1. Cl₃CsCu in C222₁, orthorhombic, (001) biaxial strain, ε = -1%: BLYP+D3 (remark: doubtful: the gap is so narrow that the bands may be inverted) conduction-band effective mass 2.93 m₀
2. AuPb₄ in Ccce, orthorhombic, Ccce (Ccca) before relaxation: PBEsol N(E) within ~0.2 eV of EF 0.500 states/eV per atom